DFT results

| Compound | Symmetry | System | Method | Result |
|---|---|---|---|---|
| Li3Au4Al | I4/mmm | 197Au Mössbauer spectrum | DFT-r2SCAN | Au quadrupole splitting 0.98 mm/s; electric field gradient (EFG) Vzz at gold nuclei 9.08 ×10²¹ V/m²; asymmetry parameter of the electric field gradient at Au 0.32 |
| indium nitride (InN) | - | at 600 kelvin | DFT-r2SCAN | third-order force as a percentage of the second-order force for classical thermal displacements 24; four-phonon scattering as a percentage of all scattering of heat-carrying phonons 20; off-diagonal contribution to lattice thermal conductivity in percent 0.00 |